Calculations on a V_O–2F cluster near the SiO<sub>2</sub>/4H-SiC(11-20) heterointerface (distance from interface 1 into the amorphous SiO<sub>2</sub>: 0.6 Å) with r2SCAN (remark: one site in one model; not checked against measurements) yield an E<sub>B</sub> (positive = exothermic binding) from 2 atomic F, same charge 0 on both sides of the reaction of 9.45 eV, a binding energy (positive if bound) relative to 2 free F atoms (Fermi level at the VBM of 4H-SiC) of 9.45 eV, a binding energy (positive if bound) relative to 2 free F atoms (Fermi level at mid-gap of 4H-SiC) of 9.45 eV and a binding energy (positive if bound) relative to 2 free F atoms (Fermi level at the CBM of 4H-SiC) of 9.45 eV. Calculations on Al-terminated D023-ZrAl<sub>3</sub>(110) covered by a C<sub>2</sub>H<sub>5</sub> adlayer (in-plane cell area 1.47 nm²) with optB88-vdW//rev-vdW-DF2 (remark: not checked against measurements; the surface itself rearranges; may be far too high, as forms that rebuild the surface were set aside) yield an integral formation energy per adsorbate at 7.5 nm⁻², CH<sub>4</sub>(g)/H<sub>2</sub>(g) references of 1.23 eV. With PBEsol ΔSCF on HSE06 geometries, we obtain for a Si atom (bonded to 3 O at 1.59 to 1.63 Å and 1 N at 1.72 Å; 3.0 Å from the defect's centre; 0.9 Å into the amorphous Si4O5N2 from the interface) at an N vacancy (charge 0; spin moment 1 μB; 3.0 Å into the amorphous Si4O5N2 from the interface) in a stack of Si4O5N2 on Si(001) (remark: atoms' shifts narrowly missed their lab check; one small model of the interface; the mean of any spin-split line; atoms move off their sites; the frozen core made Si's shifts 12% too large in test molecules) an E<sub>B</sub>(Si 2p, with defect) − E<sub>B</sub>(Si 2p, same atom without defect) of 0.35 eV. With HSE06, we obtain for interstitial H near the interface of SiO2 on relaxed Si0.25Ge0.75(001) (1.2 Å into the amorphous SiO2 from interface 2, bonded to 1 Ge at charge +1, bonded to 1 Si at charge -1, Fermi level at the VBM of Si0.25Ge0.75, against H2 molecules) (remark: one site in one model; its rebonding leaves an atom further out short of a bond; not checked against measurements) a formation energy for a defect charge of 0 of 1.32 eV.